Calculated properties

O-deficient site (V_O) with 2 H added, close to the a-SiO2/a-InGaZnO4 interface (3.3 Å into the a-InGaZnO4 from interface 1) was studied in HSE06 hybrid DFT (remark: one site in one model; shallow levels aren't counted; the passivant doesn't stay bonded at the defect; includes a wider rearrangement of the stack), where its stable charge q between the valence and conduction band edges of a-InGaZnO4 equals 4 e.